DFT (LDA) predicts that Fe₂Co₃Ni₃ [P-4m2] ((001)-plane biaxial strain: -1%) has a near-Fermi-level density of states (DOS, window half-width ≈ 0.2 eV) of 0.896 states/eV per atom, a spin polarisation near the Fermi level of -30.18 %, a largest on-site spin moment of 2.558 μB, an E_strain of 2.017 meV/atom and an avg. in-plane stress (+ = tension) of -2.991 GPa.

PBE+D3(BJ) predicts that ReSTe [P-6m2] has an E_f of -0.08 eV/atom.

MACE-MPA-0 (machine-learned potential) gives a 2D form of antimony (ε_biax = +2% in plane) an E_strain of 6.477 meV/atom and an avg. in-plane σ2D (tension > 0) of 0.909 N/m.

PET-MAD-S 1.6 (machine-learned potential) gives WVC₂ [Pmm2] ((100)-plane biaxial strain: -1.5%) a volume of 9.6 Å^3/atom.

DFT-PBEsol gives InGa₂As₂Sb [P3m1] (remark: doubtful) a near-Fermi-level density of states (DOS, window half-width ≈ 0.2 eV) of 0.026 states/eV per atom.

Measurements on unstrained CuInSe2 (chalcopyrite, I-42d) find a band gap of 1.0 eV (direct). DFT-HSE06 predicts that copper indium diselenide [P-4m2] ((001)-plane biaxial strain: -2%) (remark: doubtful: the gap is so narrow that the bands may be crossed or inverted) has a calculated Eg^dir of 0.025 eV.

Stillinger-Weber (force field) gives ordered HgS₀.₆Te₀.₄ [R3m] a volume of 28.1 Å^3/atom.

PET-OMat-S (machine-learned potential) predicts that TiTaCo₂ [P4/mmm] has a bulk elastic modulus of 190 GPa.

DFT-PBE predicts that MgCu₂SiO₄ [P-3m1] (at p = 4 GPa) has a volume change of -3.099 %.

EAM (force field) gives CoNi₆Cu [P4/mmm] (uniaxial [001] strain of +0.8%) an E_strain of 0.285 meV/atom and an axial stress under uniaxial loading (tensile positive) of 1.045 GPa.

DFT-PBEsol predicts that W₂MoSi₆ [C2/m] (uniaxial [100] strain of +1.5%) has a near-Fermi-level density of states (DOS, window half-width ≈ 0.2 eV) of 0.096 states/eV per atom, an E_strain of 4.511 meV/atom and an axial stress under uniaxial loading (tensile positive) of 7.204 GPa.

rVV10 gives ordered Mo₀.₅W₀.₅S₂ [P-6m2] a density of 6.081 g/cc, an average nearest-neighbor distance of 2.438 angstrom, a lattice parameter a of 3.214 angstrom, a cell length c of 12.45 angstrom and a mean distance between the sulfur site and the 3 closest atoms of 2.438 angstrom.